Simulation summary

orthorhombic Al<sub>2</sub>NiSc (No. 63)
functional: RPBE + Boltzmann transport
remark: the same calculation in r2SCAN missed its lab check
phonon-limited electrical resistivity along a at 295 K: 13.4 uOhm cm
ρ<sub>b</sub>(295 K), phonon-limited: 24.0 uOhm cm
ρ<sub>c</sub>(295 K), phonon-limited: 28.1 uOhm cm
orientationally averaged phonon-limited resistivity at 295 K: 19.7 uOhm cm

gas-phase reaction Al(N(CH3)2)2(EtCp) → Al(cyclo[C(CH2CH2)CHCHCHCH])(N(CH3)2) + HN(CH3)2
functional: r²SCAN+rVV10//PBE0-D3(BJ)
remark: the same calculation in ωB97M-V missed its lab check on main-group barriers; a bond opens before this saddle, over an unknown barrier
single-step activation enthalpy at 298 K: 143.5 kJ mol⁻¹

cation-terminated In<sub>0.5</sub>Ga<sub>0.5</sub>As(001) capped with Al<sub>2</sub>O<sub>3</sub>, In atom (bonded to 2 O at 2.07 to 2.10 Å and 2 As at 2.65 to 2.67 Å; 0.5 Å into the In0.5Ga0.5As from the interface) in a stack
functional: HSE06 ΔSCF
remark: atoms' shifts narrowly missed their lab check; one small model of the interface; the alloy is an ordered stand-in
indium 3d binding energy minus its average over the interior of the In<sub>0.5</sub>Ga<sub>0.5</sub>As: 0.42 eV

fcc Cu(111) surface with 1 ML of O adsorbed in a (1×1) structure, primitive surface mesh
functional: PBEsol + Boltzmann transport
remark: the same calculation in r2SCAN missed its lab check; the layer's order was imposed; the layer has no moiré or disorder to scatter from
1 − p, with p the Fuchs specularity parameter (0 for specular reflection): 0.199
surface-scattering contribution to the resistivity–thickness product per surface, thick-film limit: 2.30 μΩ cm nm

pristine W(110), reaction [C4H10O3P]H* + Hf(NEtMe)4 → [C4H10O3P]Hf(NEtMe)3* + HNEtMe (Hf(NEtMe)4 = tetrakis(ethylmethylamido)hafnium) at a full inhibitor layer of butylphosphonic acid (bound by BuPO3H2 → PC4H10O3* + ½ H2; 5.4 per nm²), less one molecule per cell,, 10 Pa gas pressure, 1.48 nm² cell
functional: transition-state theory on r²SCAN+rVV10
remark: not checked against measurements; a chelated product may be lower; a higher saddle may lie on the way; a product has no bond to the surface, and might desorb; an unconfirmed saddle; the reference layer relaxed to a lower form; the separated products may be too high; with estimated vibrations
log10 of the net rate per site in s⁻¹ at 150 °C, ignoring competing reactions: -9.8
log10 of the net rate per site in s⁻¹ at 250 °C, ignoring competing reactions: -9.3
log10 of the net rate per site in s⁻¹ at 350 °C, ignoring competing reactions: -9.0

gaseous GeH3(iBu), name: isobutylgermane
functional: r²SCAN-D4//ωB97X-D3(BJ)
remark: not checked against measurements
VIE: 9.93 eV
adiabatic ionization potential: 9.01 eV

alpha-quartz SiO2 (P3221), interstitial Au, charge 0, spin 1/2, about C1 symmetry, nucleus: O with 2 Si at 1.62 to 1.70 Å, 2.58 Å from the atom with the most spin
functional: HSE06 hybrid DFT
remark: this charge is never the stable one
smallest-magnitude principal value of the ¹⁷O hyperfine tensor: -46.1 MHz
¹⁷O HFC principal value A<sub>ii</sub> (second largest in magnitude): -46.5 MHz
oxygen-17 hyperfine interaction tensor eigenvalue farthest from zero: -120 MHz
core spin-polarisation contribution to A<sub>iso</sub>(¹⁷O): 20.1 MHz

Au (fcc) sigma-9 (221)[1-10] symmetric tilt boundary containing Tl, area per solute atom of 0.77 nm²
functional: RPBE
remark: only its sign in r2SCAN was checked against measurements
change in Griffith work of interfacial separation per solute atom (Rice-Wang, negative if embrittling), solute at the energetically preferred site on either fracture surface: -0.83 eV

amorphous Ga2O3, O atom (bonded to 3 Ga; 3.30 Å from the defect) at an O vacancy holding one H (charge -1; as H on metal; the missing O was bonded to 3 Ga; nearest metals Ga at 1.3 Å, Ga at 1.8 Å, Ga at 2.5 Å, Ga at 3.0 Å and Ga at 3.1 Å)
functional: r2SCAN meta-GGA
remark: not checked against measurements; a learned potential made the glass; metals trap two of the electrons, and in HSE06 such forms are almost never as stable as charge +1; without the cell's charged background, about 0.2 eV higher per unit of positive charge; with the core hole its sign may differ
initial-state oxygen 1s core-electron binding energy minus its mean value in the film without defects: -0.39 eV
ΔE<sub>B</sub>(O 1s, initial state) with respect to the same site in the defect-free cell: -0.45 eV

freestanding (010)-oriented Hf<sub>0.5</sub>Zr<sub>0.5</sub>O<sub>2</sub> thin film 6 cation layers thick, cut from the ferroelectric orthorhombic Pca2_1 phase, [001] polar axis, Hf and Zr on alternating atomic planes, H<sub>2</sub>O adsorbed on both surfaces at 3 per 27 Å² each
functional: one-shot HSE06 on r²SCAN+rVV10 orbitals and geometries
remark: not checked against measurements
E<sub>rel</sub> w.r.t. monoclinic P21/c bulk and H<sub>2</sub>O(g) at 0 K: -7.2 meV per cation
ΔE<sub>bulk</sub> of the parent phase relative to the m-phase (P21/c): 66.1 meV per cation

gaseous tBuOH, name: tert-butanol
functional: ωB97X-D3(BJ)
ZPE: 3.712 eV

reaction AlCpCl2* → AlCpCl* + Cl* on Al/Co-terminated CoAl(110)
functional: harmonic transition-state theory on optB88-vdW//rev-vdW-DF2
remark: the same calculation in rev-vdW-DF2 missed its lab check on barriers
log10 of the rate constant of the forward reaction in s⁻¹ at 200 °C: 11.5
log10 of the rate constant of the forward reaction in s⁻¹ at 300 °C: 11.7
log10 of the rate constant of the forward reaction in s⁻¹ at 400 °C: 11.8
log10 of the reverse rate constant in s⁻¹ at 300 °C, per site at unit coverages: 10.7
base-10 logarithm of the reactive sticking coefficient at 300 °C: 0.0

NH<sub>3</sub> adlayer on the Mo/Si-terminated (110) surface of tetragonal MoSi<sub>2</sub>, lateral cell area: 1.25 nm²
functional: r²SCAN+rVV10//rev-vdW-DF2
remark: not checked against measurements
mean adsorption energy per adsorbate at 0.8 per nm² (negative values mean binding): -1.26 eV
mean adsorption energy per adsorbate at 3.2 per nm² (negative values mean binding): -1.09 eV

Mo(NH<sub>3</sub>)I* → MoI* + NH<sub>3</sub>* on the Mo/N-terminated β-Mo<sub>2</sub>N(001) surface
functional: r²SCAN+rVV10//rev-vdW-DF2
remark: this method puts whole depositions too far uphill; the program warned about an electronic state
reaction energy for separately adsorbed reactants and products: 0.08 eV

single Ti atom on freestanding pristine monolayer GaSe
functional: HSE06+rVV10 on r²SCAN+rVV10 geometries
remark: the same calculation in r2SCAN+rVV10 missed its lab check; the highest hop lies on one face, not in the crossing
transition-state energy for penetration relative to the free atom: -1.03 eV

gaseous Ta(OMe)2, name: dimethoxotantalum
functional: PBE0-D3(BJ)//ωB97X-D3(BJ)
remark: a ground state's spin is unsure
electronic spin-state splitting E<sub>quartet</sub> − E<sub>doublet</sub>: -0.07 eV